Within r2SCAN+rVV10, a Ge_Al center in aluminum niobate (I41md, #109) (site fraction 1/6) is found to have a net spin moment of the cell of 0.994 μB and a largest spin moment on one atom of 0.362 μB.
The (100) surface of MnBiS2Br (C2/m) (6.2 Å film) was studied in r2SCAN+rVV10 (remark: not the ground state; doubtful: it includes the strain energy of another functional's geometry), where its surface energy equals 0.57 J/m2.
A Vac_Ca⁰ center in intermetallic Ca2Rh3Zn (R-3m, #166) (relative to the pure elements, supercell of 24 atoms) was studied in BEEF-vdW (remark: doubtful: it includes the strain energy of another functional's geometry), where its formation energy equals 2.34 eV.
Bi substituting for Nb in ilmenite-type LiNbO3 (R-3) (1 in 8) was studied in r2SCAN meta-GGA, where its lattice constant a equals 5.246 Å, its lattice constant c equals 14.26 Å, its mean distance from the doped site to its 6 nearest neighbours equals 2.116 Å and its change in volume per atom equals 1.639 %.
hafnium bismuth antimonide (Hf2BiSb5) (Cm, #8) was studied in r2SCAN meta-GGA, where its transverse speed of sound in a polycrystal equals 2.127 km/s and its elastic Debye temperature equals 239.3 K.
A (100) slab of intermetallic Pt2Pd2Sn (C2/m, #12) (9.4 Å thick layer) was studied in rev-vdW-DF2 (remark: doubtful: it includes the strain energy of another functional's geometry), where its surface energy equals 1.48 J/m2.
A Vac_In⁰ center (site 3 of 6) in In3PAs2 (P3m1, #156) (calculated in a cell of 48 atoms) was studied in HISS (remark: doubtful: the moment doesn't fit the electron count, so bands are partly filled on this k-mesh), where its calculated gap between filled and empty levels equals 0.000 eV, its net spin moment of the cell equals 2 μB and its largest spin moment on one atom equals 0.282 μB.
Within DFT (PBEsol), a Vac_Co⁰ center (site 3 of 3) in intermetallic MoCo5PtAl (Amm2, #38) (calculated in a cell of 32 atoms) is found to have a mean outward shift of the defect site's first shell of neighbours of -0.021 Å and a largest shift of a host atom of 0.105 Å.